Calculated properties

When CoCu$_{3}$ in Pm$\bar{3}$m, #221 is calculated with GGA-PBE, the shear modulus (Hill average) is 50.43 GPa, the Young's modulus (Hill average) is 135.9 GPa, the highest zone-centre vibration of the computed cell is 245.9 cm⁻¹, the largest spin moment on one atom is 1.403 μB, the energy of mixing from Cu and Co in the Fm-3m structure is 174.9 meV/atom and the Poisson's ratio (Hill average) is 0.347.
When cubic NSc is calculated with PBE+rVV10L, the density of states within about 0.2 eV of the Fermi level is 0.027 states/eV per atom.